{"compound": "InGaZnO4 quenched into the amorphous state at 270 K ps⁻¹", "system": "O atom (bonded to 1 In, 1 Ga and 1 Zn; 2.28 Å from the defect) at an O vacancy holding two H (charge +2; as one H on metal and a hydroxyl; the missing O was bonded to 2 Ga and 1 Zn; nearest metals Ga at 1.8 Å, Zn at 1.9 Å, Ga at 2.4 Å, In at 2.8 Å and Zn at 3.6 Å)", "method": "HSE06 on r2SCAN geometries", "remark": "such values missed their lab check; a learned potential made the glass; includes a lasting rearrangement of the glass", "NQCC C_Q for ¹⁷O [MHz]": -4.91}